Ga-site-doped GaP (F-43m) with 7.7×10²⁰ Cd atoms per cm³ (3.12% of that sublattice) (periodic dopants in charge state q = 0, undoped lattice parameters from r2SCAN, w/o SOC) was studied in r²SCAN (remark: not checked against measurements), where its free holes per dopant equals 1.

GaSb (F-43m) with Hg on 3.12% of the Ga sites (5.5×10²⁰ cm⁻³) (periodic array of neutral dopants, at the undoped r2SCAN+rVV10 lattice, no spin-orbit coupling) was studied in LAK on r²SCAN geometries (remark: not checked against measurements), where its free holes per dopant equals 1.

Te-site-doped ZnTe (F-43m) with 5.6×10²⁰ P atoms per cm³ (3.12% of that sublattice) (periodic dopant array, charge state q = 0, cell fixed to the undoped r2SCAN+rVV10 lattice, no SOC) was studied in r²SCAN (remark: not checked against measurements), where its free holes per dopant equals 1.

bulk GaP (F-43m) in which Ge substitutes for 6.25% of the P (N_Ge = 1.5×10²¹ cm⁻³) (periodic dopants in charge state q = 0, undoped lattice parameters from r2SCAN, w/o SOC) was studied in TASK on r²SCAN geometries (remark: not checked against measurements), where its free holes per dopant equals 1.

Within r²SCAN, cubic SiC (3C, F-43m) doped with 7.6×10²⁰ cm⁻³ Be (1.56% of the Si sites) (periodic dopant array, charge state q = 0, cell fixed to the undoped r2SCAN lattice, local symmetry 3m, no SOC) (remark: not checked against measurements; another form is close in energy, and other methods may prefer it; one dopant per cell can't show mixed charge states) is found to have a free holes per dopant of 1.

indium-doped Si3Ge (P-4m2) containing 1.9×10²⁰ cm⁻³ of substitutional In_Si (0.521% of that sublattice) (ordered alloy, charge-neutral dopants repeated periodically, Si_2Ge_2-coordinated site, cell at the pristine-host r2SCAN lattice, site symmetry mm2 (C2v), spin-orbit omitted) was studied in LAK on r²SCAN geometries (remark: not checked against measurements; another form is close in energy, and other methods may prefer it), where its free holes per dopant equals 1.

Sb-site-doped InSb (F-43m) with 2.3×10²⁰ Si atoms per cm³ (1.56% of that sublattice) (periodic dopant array, charge state q = 0, cell fixed to the undoped r2SCAN+rVV10 lattice, no SOC) was studied in LAK on r²SCAN geometries (remark: not checked against measurements), where its free holes per dopant equals 1.

GaSb (F-43m) with C on 1.56% of the Sb sites (2.7×10²⁰ cm⁻³) (periodic array of neutral dopants, at the undoped r2SCAN+rVV10 lattice, no spin-orbit coupling) was studied in LAK on r²SCAN geometries (remark: not checked against measurements), where its free holes per dopant equals 1.

Within LAK on r²SCAN geometries, B-site-doped BP (F-43m) with 6.7×10²⁰ Be atoms per cm³ (1.56% of that sublattice) (periodic dopants in charge state q = 0, undoped lattice parameters from r2SCAN, w/o SOC) (remark: not checked against measurements) is found to have a free holes per dopant of 1.

P-site-doped BP (F-43m) with 6.7×10²⁰ C atoms per cm³ (1.56% of that sublattice) (periodic dopants in charge state q = 0, undoped lattice parameters from r2SCAN, w/o SOC) was studied in LAK on r²SCAN geometries (remark: not checked against measurements), where its free holes per dopant equals 1.

Within TASK on r²SCAN geometries, Al-site-doped AlSb (F-43m) with 2.7×10²⁰ Zn atoms per cm³ (1.56% of that sublattice) (periodic dopant array, charge state q = 0, cell fixed to the undoped r2SCAN+rVV10 lattice, no SOC) (remark: not checked against measurements) is found to have a free holes per dopant of 1.

In-site-doped InSb (F-43m) with 4.5×10²⁰ Ca atoms per cm³ (3.12% of that sublattice) (periodic dopant array, charge state q = 0, cell fixed to the undoped r2SCAN+rVV10 lattice, no SOC) was studied in TASK on r²SCAN geometries (remark: not checked against measurements), where its free holes per dopant equals 1.

AlSb (F-43m) with C on 6.25% of the Sb sites (1.1×10²¹ cm⁻³) (periodic array of neutral dopants, at the undoped r2SCAN+rVV10 lattice, no spin-orbit coupling) was studied in TASK on r²SCAN geometries (remark: not checked against measurements), where its free holes per dopant equals 1.

Within TASK on r²SCAN geometries, InAlP2 (space group P-4m2) with 12.5% of the In atoms replaced by Zn (1.4×10²¹ cm⁻³) (chemically ordered alloy, periodic neutral impurities, r2SCAN lattice of the undoped host, spin-orbit coupling neglected) (remark: not checked against measurements) is found to have a free holes per dopant of 1.

SiC (polytype 3C, space group F-43m, dopant Be, Si-site dopant occupancy 6.25%, concentration 3.0×10²¹ cm⁻³) (periodic dopant array, charge state q = 0, cell fixed to the undoped r2SCAN lattice, local symmetry -43m, no SOC) was studied in TASK on r²SCAN geometries (remark: not checked against measurements; another form is close in energy, and other methods may prefer it; one dopant per cell can't show mixed charge states), where its free holes per dopant equals 2.